Computed values

- a-In-Zn-O (cation ratio In:Zn = 5:1), O atom (bonded to 4 In; 3.61 Å from the defect) at interstitial H (charge +1; as a hydroxyl; nearest metals In at 2.6 Å, In at 2.7 Å, In at 2.8 Å, In at 2.9 Å and In at 3.1 Å): LAK on r2SCAN geometries (remark: such values missed their lab check; a learned potential made the glass) quadrupole coupling C_Q of ¹⁷O -2.08 MHz
- a-Ga-Zn-O (cation ratio Ga:Zn = 5:1), O atom (bonded to 3 Ga and 1 Zn; 2.94 Å from the defect) at interstitial H (charge +1; as a hydroxyl; nearest metals Ga at 2.4 Å, Zn at 2.5 Å, Zn at 2.5 Å, Ga at 2.6 Å and Ga at 2.8 Å): r2SCAN meta-GGA (remark: such values missed their lab check; a learned potential made the glass) quadrupole coupling C_Q of ¹⁷O -3.00 MHz, field-gradient asymmetry η 0.65
- a-In-Zn-O (cation ratio In:Zn = 1:1), O atom (bonded to 1 In and 3 Zn; 3.23 Å from the defect) at an O vacancy with one H 4.6 Å away (charge -1; as H on metal; the missing O was bonded to 3 In and 1 Zn; the metals nearest to the vacant site are In at 1.7 Å, In at 2.3 Å, In at 2.5 Å, In at 2.5 Å and Zn at 3.5 Å): HSE06 on r2SCAN geometries (remark: such values missed their lab check; a learned potential made the glass; it may ionize in a larger cell; metals trap two of the electrons, and in HSE06 such forms are almost never as stable as charge +1) quadrupole coupling C_Q of ¹⁷O 3.30 MHz
- amorphous In-Zn oxide (In:Zn = 1:2), O atom (bonded to 2 In and 2 Zn at 1.95 to 2.29 Å), defect-free, quenched sample 6: r2SCAN meta-GGA (remark: such values missed their lab check; a learned potential made the glass) quadrupole coupling C_Q of ¹⁷O -1.76 MHz, field-gradient asymmetry η 0.82
- a-InGaZnO (In:Ga:Zn = 1:2:1), O atom (bonded to 1 In, 1 Ga and 1 Zn at 1.84 to 2.13 Å), defect-free, quenched sample 5: r2SCAN meta-GGA (remark: such values missed their lab check; a learned potential made the glass) quadrupole coupling C_Q of ¹⁷O 4.69 MHz, field-gradient asymmetry η 0.49
- a-In-Ga-O (cation ratio In:Ga = 1:2), O atom (bonded to 2 In and 1 Ga at 1.89 to 2.10 Å), defect-free, quenched sample 5: r2SCAN meta-GGA (remark: such values missed their lab check; a learned potential made the glass) quadrupole coupling C_Q of ¹⁷O 4.99 MHz, field-gradient asymmetry η 0.54
- amorphous In2O3, O atom (bonded to 3 In; 3.77 Å from the defect) at an O vacancy with one H 2.8 Å away (charge -1; as H on metal; the missing O was bonded to 4 In; the metals nearest to the vacant site are In at 1.8 Å, In at 2.1 Å, In at 2.1 Å, In at 2.6 Å and In at 3.7 Å): HSE06 on r2SCAN geometries (remark: such values missed their lab check; a learned potential made the glass; it may ionize in a larger cell; metals trap two of the electrons, and in HSE06 such forms are almost never as stable as charge +1) quadrupole coupling C_Q of ¹⁷O 4.55 MHz
- a-InGaZnO (In:Ga:Zn = 3:2:1), O atom (bonded to 1 In, 1 Ga and 1 Zn at 1.84 to 2.07 Å), defect-free, quenched sample 6: HSE06 on r2SCAN geometries (remark: such values missed their lab check; a learned potential made the glass) quadrupole coupling C_Q of ¹⁷O 3.98 MHz
- a-In-Ga-O (cation ratio In:Ga = 2:1), O atom (bonded to 2 In and 1 Ga; 3.26 Å from the defect) at an O vacancy holding one H (charge -1; as H on metal; the missing O was bonded to 1 In and 2 Ga; nearest metals In at 1.5 Å, Ga at 2.1 Å, Ga at 2.1 Å, In at 3.2 Å and Ga at 3.4 Å): HSE06 on r2SCAN geometries (remark: such values missed their lab check; a learned potential made the glass; the structure isn't a minimum in HSE06; it may ionize in a larger cell; metals trap two of the electrons, and in HSE06 such forms are almost never as stable as charge +1) quadrupole coupling C_Q of ¹⁷O 5.44 MHz
- amorphous In-Ga-Zn oxide (In:Ga:Zn = 3:1:2), O atom (bonded to 2 Ga and 1 Zn; 3.07 Å from the defect) at an O vacancy holding two H (charge 0; as two H on metals; the missing O was bonded to 2 In, 1 Ga and 1 Zn; nearest metals In at 2.0 Å, In at 2.2 Å, Ga at 2.3 Å, Zn at 2.8 Å and Ga at 3.3 Å): HSE06 on r2SCAN geometries (remark: such values missed their lab check; a learned potential made the glass; includes a lasting rearrangement of the glass) quadrupole coupling C_Q of ¹⁷O 5.89 MHz
- a-In-Zn-O (cation ratio In:Zn = 1:5), O atom (bonded to 2 In and 2 Zn at 1.93 to 2.24 Å), defect-free, quenched sample 4: r2SCAN meta-GGA (remark: such values missed their lab check; a learned potential made the glass; the sign means little, as η is near 1) quadrupole coupling C_Q of ¹⁷O -3.13 MHz, field-gradient asymmetry η 0.98
- amorphous Ga-Zn oxide (Ga:Zn = 1:2), O atom (bonded to 1 Ga and 3 Zn at 1.88 to 2.22 Å), defect-free, quenched sample 6: HSE06 on r2SCAN geometries (remark: such values missed their lab check; a learned potential made the glass) quadrupole coupling C_Q of ¹⁷O -2.71 MHz
- a-In-Ga-O (cation ratio In:Ga = 1:5), O atom (bonded to 3 Ga; 2.66 Å from the defect) at an O vacancy with two H 4.0 and 5.8 Å away (charge +2; as one H on metal and a hydroxyl; the missing O was bonded to 3 Ga; the metals nearest to the vacant site are Ga at 2.1 Å, Ga at 2.2 Å, Ga at 2.6 Å, Ga at 2.8 Å and Ga at 3.0 Å): HSE06 on r2SCAN geometries (remark: such values missed their lab check; a learned potential made the glass; includes a lasting rearrangement of the glass) quadrupole coupling C_Q of ¹⁷O 5.91 MHz
- a-Ga-Zn-O (cation ratio Ga:Zn = 1:1), O atom (bonded to 1 Ga and 3 Zn at 1.84 to 2.20 Å), defect-free, quenched sample 8: r2SCAN meta-GGA (remark: such values missed their lab check; a learned potential made the glass; the sign means little, as η is near 1) quadrupole coupling C_Q of ¹⁷O -3.34 MHz, field-gradient asymmetry η 0.92
- a-Ga-Zn-O (cation ratio Ga:Zn = 2:1), O atom (bonded to 3 Ga; 2.47 Å from the defect) at an O vacancy (charge 0; the missing O was bonded to 2 Ga and 2 Zn; nearest metals Zn at 1.6 Å, Zn at 1.6 Å, Ga at 1.9 Å, Ga at 2.5 Å and Ga at 3.5 Å): HSE06 on r2SCAN geometries (remark: such values missed their lab check; a learned potential made the glass) quadrupole coupling C_Q of ¹⁷O 4.43 MHz
- a-InGaZnO (In:Ga:Zn = 3:1:1), O atom (of a hydroxyl; neighbours Zn at 2.00 Å (which has 4 O), In at 2.24 Å (5 O), In at 2.52 Å (5 O); H at 0.992 Å; 0.99 Å from the defect) at an O vacancy holding two H (charge +2; as one H on metal and a hydroxyl; the missing O was bonded to 3 In and 1 Zn; nearest metals In at 2.1 Å, In at 2.2 Å, Zn at 2.7 Å, In at 2.7 Å and Zn at 2.9 Å): LAK on r2SCAN geometries (remark: such values missed their lab check; a learned potential made the glass) quadrupole coupling C_Q of ¹⁷O -3.91 MHz, field-gradient asymmetry η 0.42
- a-InGaZnO (In:Ga:Zn = 4:1:1), O atom (bonded to 4 In; 3.11 Å from the defect) at an O vacancy (charge +2; the missing O was bonded to 4 In; nearest metals In at 2.2 Å, In at 2.5 Å, In at 2.5 Å, In at 2.6 Å and In at 3.1 Å): LAK on r2SCAN geometries (remark: such values missed their lab check; a learned potential made the glass) quadrupole coupling C_Q of ¹⁷O 2.35 MHz
- amorphous In-Ga-Zn oxide (In:Ga:Zn = 10:1:1), O atom (bonded to 4 In; 2.97 Å from the defect) at an O vacancy (charge +2; the missing O was bonded to 4 In; nearest metals In at 2.2 Å, In at 2.4 Å, In at 2.7 Å, In at 2.8 Å and In at 3.5 Å): HSE06 on r2SCAN geometries (remark: such values missed their lab check; a learned potential made the glass) quadrupole coupling C_Q of ¹⁷O 4.44 MHz
- amorphous In-Ga-Zn oxide (In:Ga:Zn = 1:1:4), O atom (bonded to 1 Ga and 3 Zn; 2.87 Å from the defect) at an O vacancy (charge 0; the missing O was bonded to 2 Ga and 2 Zn; nearest metals Ga at 1.5 Å, Ga at 1.6 Å, Zn at 2.5 Å, Zn at 2.8 Å and Zn at 3.3 Å): HSE06 on r2SCAN geometries (remark: such values missed their lab check; a learned potential made the glass; includes a lasting rearrangement of the glass) quadrupole coupling C_Q of ¹⁷O 1.21 MHz
- a-Ga-Zn-O (cation ratio Ga:Zn = 1:5), O atom (bonded to 1 Ga and 2 Zn; 3.58 Å from the defect) at an O vacancy holding one H (charge +1; as H on metal; the missing O was bonded to 1 Ga and 2 Zn; nearest metals Zn at 1.7 Å, Zn at 1.8 Å, Ga at 2.9 Å, Zn at 3.0 Å and Zn at 3.5 Å): LAK on r2SCAN geometries (remark: such values missed their lab check; a learned potential made the glass) quadrupole coupling C_Q of ¹⁷O 4.46 MHz
- a-InGaZnO (In:Ga:Zn = 1:1:2), O atom (bonded to 1 In and 2 Ga; 2.80 Å from the defect) at an O vacancy (charge 0; the missing O was bonded to 1 Ga and 3 Zn; nearest metals Ga at 1.4 Å, Zn at 1.7 Å, Zn at 1.7 Å, Zn at 2.3 Å and Zn at 3.3 Å): r2SCAN meta-GGA (remark: such values missed their lab check; a learned potential made the glass) quadrupole coupling C_Q of ¹⁷O 5.78 MHz, field-gradient asymmetry η 0.40
- InGaZnO4 quenched into the amorphous state at 270 K ps⁻¹, O atom (bonded to 2 In and 2 Zn; 3.48 Å from the defect) at interstitial H (charge +1; as a hydroxyl; nearest metals Zn at 2.6 Å, In at 2.6 Å, In at 2.7 Å, Zn at 2.9 Å and Ga at 3.2 Å): HSE06 on r2SCAN geometries (remark: such values missed their lab check; a learned potential made the glass; includes a lasting rearrangement of the glass) quadrupole coupling C_Q of ¹⁷O 3.15 MHz
- amorphous Ga2O3, O atom (bonded to 3 Ga at 1.83 to 1.91 Å) (the 4th highest in coupling of 5 such), defect-free, quenched sample 5: HSE06 on r2SCAN geometries (remark: such values missed their lab check; a learned potential made the glass) quadrupole coupling C_Q of ¹⁷O 5.90 MHz
- a-InGaZnO (In:Ga:Zn = 4:2:3), O atom (bonded to 1 In, 1 Ga and 2 Zn; to 1 In, 1 Ga and 1 Zn without the defect; 2.94 Å from the defect) at an O vacancy with one H 2.2 Å away (charge -1; as H on metal; the missing O was bonded to 2 In and 2 Ga; the metals nearest to the vacant site are In at 1.5 Å, Zn at 1.7 Å, In at 2.3 Å, Ga at 2.8 Å and Ga at 3.7 Å): HSE06 on r2SCAN geometries (remark: such values missed their lab check; a learned potential made the glass; metals trap two of the electrons, and in HSE06 such forms are almost never as stable as charge +1) quadrupole coupling C_Q of ¹⁷O 3.49 MHz
- amorphous In-Ga-Zn oxide (In:Ga:Zn = 2:1:3), O atom (bonded to 4 Zn; 3.95 Å from the defect) at interstitial H (charge +1; as a hydroxyl; nearest metals Zn at 2.4 Å, In at 2.7 Å, In at 2.7 Å, Zn at 2.9 Å and Zn at 3.0 Å): HSE06 on r2SCAN geometries (remark: such values missed their lab check; a learned potential made the glass) quadrupole coupling C_Q of ¹⁷O 1.79 MHz
- a-InGaZnO (In:Ga:Zn = 1:3:2), O atom (bonded to 3 Ga; 3.21 Å from the defect) at an O vacancy with one H 2.5 Å away (charge -1; as H on metal; the missing O was bonded to 2 In, 1 Ga and 1 Zn; the metals nearest to the vacant site are In at 1.8 Å, In at 1.9 Å, Ga at 2.3 Å, Zn at 2.5 Å and Zn at 3.7 Å): r2SCAN meta-GGA (remark: such values missed their lab check; a learned potential made the glass; metals trap two of the electrons, and in HSE06 such forms are almost never as stable as charge +1) quadrupole coupling C_Q of ¹⁷O 5.39 MHz, field-gradient asymmetry η 0.12
- a-InGaZnO (In:Ga:Zn = 2:3:1), O atom (bonded to 2 In and 1 Ga; 3.01 Å from the defect) at interstitial H (charge -1; as a hydroxyl; nearest metals Ga at 2.5 Å, In at 2.7 Å, Ga at 2.9 Å, In at 2.9 Å and Ga at 3.1 Å): HSE06 on r2SCAN geometries (remark: such values missed their lab check; a learned potential made the glass; metals trap two of the electrons, and in HSE06 such forms are almost never as stable as charge +1; the sign means little, as η is near 1) quadrupole coupling C_Q of ¹⁷O -4.40 MHz
- a-In-Zn-O (cation ratio In:Zn = 2:1), O atom (bonded to 4 In; 2.59 Å from the defect) at interstitial H (charge -1; as H on metal; nearest metals In at 1.8 Å, In at 1.8 Å, In at 3.2 Å, In at 3.5 Å and In at 3.6 Å): HSE06 on r2SCAN geometries (remark: such values missed their lab check; a learned potential made the glass; usually not the lowest form at this charge; includes a lasting rearrangement of the glass) quadrupole coupling C_Q of ¹⁷O -1.43 MHz
- a-In-Ga-O (cation ratio In:Ga = 3:1), O atom (bonded to 3 In; 2.57 Å from the defect) at an O vacancy holding two H (charge +2; as one H on metal and a hydroxyl; the missing O was bonded to 2 In and 2 Ga; nearest metals Ga at 1.8 Å, In at 2.4 Å, Ga at 2.4 Å, In at 2.4 Å and Ga at 3.4 Å): HSE06 on r2SCAN geometries (remark: such values missed their lab check; a learned potential made the glass) quadrupole coupling C_Q of ¹⁷O 4.84 MHz